Ga0.375Al0.625N/GaN heterostructure, pseudomorphic on AlN(0001) by HSE06 + spin-orbit coupling (remark: this method failed a lab check: barrier for holes) => valence band offset of Ga0.375Al0.625N with respect to GaN -0.599 eV
Fm-3m NbN(100) grown on I-42d AgGaSe2(101) by r2SCAN+rVV10 => shortest nearest-neighbour distance across the interface 2.73 angstrom, interface dipole -2.26 eV
P63/mmc Al5C3N(0001) on P42/mnm MnF2(101) by r2SCAN+rVV10 with HSE06 band edges => valence band offset of Al5C3N with respect to MnF2 1.60 eV, conduction band offset of Al5C3N with respect to MnF2 -0.918 eV
SrAu2Al2 (space group I4/mmm), (114) surface by r2SCAN => surface energy σ 1.01 J m⁻²